DFT results

Neutral Sc on the Y site (Sc_Y) (site 2 of 2) in LaY₂ScO₆ (space group R3, rhombohedral) (supercell of 40 atoms) was studied in PBE, where its mean radial displacement of the defect's first coordination shell (positive outward) equals -0.094 Å and its maximum host-atom displacement Δr_max equals 0.131 Å.

A neutral Mo vacancy defect (Vac_Mo) (site 1 of 4) in ordered MoS₁.₇₅Se₀.₂₅ (space group P3m1, trigonal) (supercell of 48 atoms) was studied in PBE+D3(BJ), where its mean radial displacement of the defect's first coordination shell (positive outward) equals -0.009 Å and its maximum host-atom displacement Δr_max equals 0.033 Å.

A neutral Ta vacancy in K2TaNbO6 (space group Fm-3m) (40-atom cell) was studied in PBEsol, where its mean radial displacement of the defect's first coordination shell (positive outward) equals 0.116 Å and its maximum host-atom displacement Δr_max equals 0.123 Å.

Within PBEsol, a neutral Se vacancy defect (Vac_Se) (3-fold site) in ordered Hg₀.₅Zn₀.₅Se₀.₅Te₀.₅ (space group P2, monoclinic) (supercell of 24 atoms) is found to have a mean radial displacement of the defect's first coordination shell (positive outward) of -0.106 Å and a maximum host-atom displacement Δr_max of 1.249 Å.

Within r2SCAN, a neutral As-on-P antisite in Al4PAs2Sb (space group P-42m) (64-atom cell) is found to have a mean radial displacement of the defect's first coordination shell (positive outward) of 0.064 Å and a maximum host-atom displacement Δr_max of 0.064 Å.

Within PBE+D3(BJ), a neutral Pb vacancy defect (Vac_Pb) (site 2 of 2) in MgPb₃I₈ (space group P2/m, monoclinic) (supercell of 24 atoms) is found to have a mean radial displacement of the defect's first coordination shell (positive outward) of -0.003 Å and a maximum host-atom displacement Δr_max of 0.154 Å.

A neutral Mg vacancy defect (Vac_Mg) (site 1 of 3) in Mg₃PAs (space group Pmm2, orthorhombic) (supercell of 30 atoms) was studied in PBEsol, where its mean radial displacement of the defect's first coordination shell (positive outward) equals 0.122 Å and its maximum host-atom displacement Δr_max equals 0.274 Å.

Within PBE, a neutral C vacancy (site 1 of 2) in TaC (space group P63mc) (32-atom cell) is found to have a mean radial displacement of the defect's first coordination shell (positive outward) of -0.158 Å and a maximum host-atom displacement Δr_max of 0.231 Å.